Computed values

formula & symmetry & system & theory & remark & result \\
\hline
a-NbYO$_4$/4H-SiC interface & - & - & DFT (r2SCAN) & a learned potential made the glass & density of the dielectric 4.746 g/cm^3; insulator's high-frequency relative permittivity ε$_∞$ 4.052 \\
SrFeTeO6 & P-31c & - & r2SCAN with spin–orbit coupling & - & Fe orbital moment for magnetization along [0 1 −0.37] 0.001 μB; Fe orbital moment for magnetization along [0 1 0.61] 0.015 μB \\
orthorhombic Mn$_2$Ba$_2$O$_5$ & Pbam & - & r2SCAN with spin–orbit coupling & - & μ$_{orb}$ of Mn (spins ∥ b) -0.011 μB; orbital magnetic moment of manganese with spins along the a axis -0.009 μB \\
tetragonal InFeZr$_2$ & P4/mmm & - & DFT (r2SCAN) & - & magnetic Curie temperature 516 K; magnon bandwidth 303 meV \\
monoclinic Mo$_4$ThRb$_4$O$_{16}$ & C2/c & holmium-on-thorium substitution, at the allowed chemical potentials that minimize its formation energy & r2SCAN with HSE06 band edges & - & formation energy for E$_F$ in the middle of the band gap 0.57 eV \\
monoclinic BiAuAs$_2$ & C2/m & - & DFT (r2SCAN) & - & zz component of the Au electric-field-gradient tensor in its principal axis system -18.6 ×10²¹ V/m²; η of the EFG at Au 0.83; absolute value of the nuclear quadrupole coupling constant of gold 247 MHz; highest NQR transition frequency for Au 137 MHz \\
Cd3ZnS4 & P-43m & interstitial Cd, in the growth that favours it most & r2SCAN with HSE06 band edges & further charges may be stable & ΔE$_f$(q = +2) with the Fermi energy at the VBM -1.74 eV; ΔE$_f$(q = +1) with the Fermi energy at the VBM 0.47 eV \\
monoclinic AuPd$_6$La$_2$B & C2/m & 197Au Mössbauer resonance & DFT (r2SCAN) & - & Au Mössbauer ΔE$_Q$ -4.23 mm/s; zz component of the Au electric-field-gradient tensor in its principal axis system -39.7 ×10²¹ V/m²; η of the EFG at Au 0.16 \\
monoclinic Mn$_2$Hf$_2$Si$_2$C & C2/m & - & r2SCAN with spin–orbit coupling & - & Hf orbital moment for magnetization along [1 0 0.28] -0.007 μB; Mn orbital moment for magnetization along [1 0 0.28] 0.042 μB; Hf orbital moment for magnetization along [0.28 0 1] 0.000 μB; Mn orbital moment for magnetization along [0.28 0 1] 0.024 μB \\
orpiment (As$_2$S$_3$) & P2$_1$/c & - & r2SCAN with spin–orbit coupling & - & intrinsic S(900 K) along the σ$_{max}$ axis 623 μV K⁻¹; undoped Seebeck coefficient along the second-best conducting direction at 900 K -210 μV K⁻¹; 900 K undoped thermopower along the axis of third-highest σ -607 μV K⁻¹ \\
zinc-blende Ge$_{0.5}$Si$_{0.5}$ & - & chromium-on-silicon substitution & hybrid DFT (HSE06) & further charges may be stable & zero-phonon line (ZPL) for hole capture at q = -1 0.58 eV; Franck-Condon shift d$_{FC}$ for capture of a hole by a center of charge -1 0.15 eV; ⟨ħω⟩ (h⁺ capture, initial q = -1) 28 meV; free-to-bound emission peak (radiative hole capture, initial q = -1) 0.43 eV; full width at half maximum of the emission band at room temperature for hole capture at charge -1 0.22 eV \\
rhombohedral IrMg$_3$O$_6$ & R-3 & neutral missing iridium atom, 3a site (0, 0, 0), Ir-rich conditions & DFT (r2SCAN) & - & defect formation enthalpy ΔH$_f$ 9.01 eV \\
Rb2LaGdO4 & P-3m1 & - & r2SCAN with spin–orbit coupling & - & magnetic anisotropy energy density 0.036 MJ/m³; E$_{MAE}$ 0.034 meV per magnetic atom \\
rhombohedral MgS & R3m & - & DFT (r2SCAN) & - & rms vibrational amplitude of magnesium along a single axis at T = 298 K 0.111 angstrom \\
SrAu & Cmcm & - & DFT (r2SCAN) & - & zz component of the Au electric-field-gradient tensor in its principal axis system 12.6 ×10²¹ V/m²; η of the EFG at Au 0.57 \\
HP2-SiS$_2$ & P2$_1$/c & manganese-on-silicon substitution, at (0.2, 0.13, 0.66), Wyckoff 4e, for the growth condition that minimizes the defect's E$_f$ & r2SCAN with HSE06 band edges & further charges may be stable & formation energy for E$_F$ in the middle of the band gap 1.19 eV \\
monoclinic SnHgCu$_2$Te$_2$S$_2$ & C2 & - & r2SCAN+rVV10 & - & rms vibrational amplitude of S in the a direction at 298 K 0.107 angstrom; root-mean-square displacement of sulfur atoms along b at 298 K 0.112 angstrom; rms thermal displacement of S atoms parallel to c at 298 K 0.112 angstrom \\
tetragonal FeYSb$_2$ & P4/nmm & - & r2SCAN with spin–orbit coupling & - & orbital moment μ$_L$ of Fe for spins parallel to the c axis 0.092 μB; orbital magnetic moment of iron with spins along the a axis 0.122 μB \\
amorphous La2O3 & - & Cu on La's site, mean over sites & DFT (r2SCAN) & the same calculation in HSE06 failed its lab check; a learned potential made the glass & ε(-/2-) − E$_v$ 1.46 eV \\
monoclinic TiCu$_2$Te$_3$ & C2/m & titanium on the copper site, 4i site at (0.05, 0, 0.15), under the growth conditions most favorable for the defect & r2SCAN with HSE06 band edges & further charges may be stable & ΔE$_f$(q = -1) with the Fermi energy at the VBM 1.56 eV \\
B-Ta2O5 & C2/c & Fe on Ta's site & hybrid DFT (HSE06) & further charges may be stable & E$_c$ − ε(+/-) 3.82 eV \\
Ti3Ir2In3 & P-62m & - & DFT (r2SCAN) & - & zz component of the Ir electric-field-gradient tensor in its principal axis system 11.0 ×10²¹ V/m²; η of the EFG at Ir 0.00 \\
hexagonal Fe$_3$VNb$_2$ & P6$_3$/mmc & - & r2SCAN with spin–orbit coupling & - & orbital moment μ$_L$ of Fe for spins parallel to the c axis 0.039 μB; orbital magnetic moment of iron with spins along the a axis 0.041 μB \\
C5H5AuClOP & Fdd2 & - & r2SCAN+rVV10 & - & zz component of the Au electric-field-gradient tensor in its principal axis system -50.5 ×10²¹ V/m²; η of the EFG at Au 0.10; absolute value of the nuclear quadrupole coupling constant of gold 668 MHz; highest NQR transition frequency for Au 335 MHz \\